Computed values

formula; case; functional; remark; result
initially bare α-Al2O3(1-102), after replacing 0.8 O per nm² by 2 F each; reaction O(surface) + 2 HF(g) → 2 F(surface) + H2O(g), 1.22 nm² cell; HSE06//r²SCAN+rVV10; not checked against measurements; average ΔE of reaction over the coverage range from zero to the present coverage -1.95 eV
1L-MoS2 after S → F exchange of 1.4 S per nm²; reaction S(surface) + 1/2 F2(g) → F(surface) + 1/2 S2(g), lateral cell area of 1.40 nm²; HSE06//r²SCAN+rVV10; not checked against measurements; average ΔE of reaction over the coverage range from zero to the present coverage 0.17 eV
bare RuAl(110) following oxygen adsorption, 4.0 × 10¹⁴ cm⁻² O added; reaction O(g) → O(surface), lateral cell area of 1.00 nm²; rev-vdW-DF2//r²SCAN+rVV10; "r2SCAN+rVV10 missed its lab check; a rebuilt layer, which a real surface needn't reach; r2SCAN+rVV10's magnetism here may be an artefact"; average ΔE of reaction over the coverage range from zero to the present coverage -6.84 eV
F-modified GaN(0001) surface (3 F per 4 top Ga) after exchanging 1.9 N per nm² for 3 F each; reaction N(surface) + 3 HF(g) → 3 F(surface) + NH3(g), lateral cell area of 1.05 nm²; r²SCAN+rVV10; "not checked against measurements; the polar slab has an unscreened field"; "average ΔE of reaction over the coverage range from zero to the present coverage -3.03 eV; mean energy of reaction for raising the coverage from 1.0 per nm² to this value -2.71 eV"
ZrN(100), initially unterminated, after 4.8 N/nm² were exchanged for 3 Cl each; reaction N(surface) + 3/2 Cl2(g) → 3 Cl(surface) + 1/2 N2(g), lateral cell area of 0.84 nm²; rev-vdW-DF2//r²SCAN+rVV10; "not checked against measurements; a rebuilt layer, which a real surface needn't reach"; average ΔE of reaction over the coverage range from zero to the present coverage -4.85 eV
bare In0.5Ga0.5As(110) following chlorine adsorption, 12.3 × 10¹⁴ cm⁻² Cl added; reaction 1/2 Cl2(g) → Cl(surface), lateral cell area of 1.46 nm²; rev-vdW-DF2//r²SCAN+rVV10; "r2SCAN+rVV10 missed its lab check on metals; a rebuilt layer, which a real surface needn't reach; the alloy is an ordered stand-in"; "average ΔE of reaction over the coverage range from zero to the present coverage -1.53 eV; mean energy of reaction for raising the coverage from 11.0 per nm² to this value -1.31 eV"
originally adsorbate-free Si(111) in the (2×2) adatom/rest-atom reconstruction, with 5.2 I nm⁻² added by adsorption; reaction 1/2 I2(g) → I(surface), lateral cell area of 1.53 nm²; rev-vdW-DF2//r²SCAN+rVV10; "r2SCAN+rVV10 missed its lab check on metals; a rebuilt layer, which a real surface needn't reach"; "average ΔE of reaction over the coverage range from zero to the present coverage -1.82 eV; mean energy of reaction for raising the coverage from 3.9 per nm² to this value -1.69 eV"
fluorinated anatase TiO2(101), with 5.2 terminal F and 5.2 bridging F per nm², after adsorbing 5.2 HF per nm²; reaction HF(g) → HF(surface, split or whole), lateral cell area of 1.16 nm²; r²SCAN+rVV10; "not checked against measurements; a rebuilt layer, which a real surface needn't reach"; "average ΔE of reaction over the coverage range from zero to the present coverage -0.78 eV; mean energy of reaction for raising the coverage from 3.4 per nm² to this value -0.74 eV"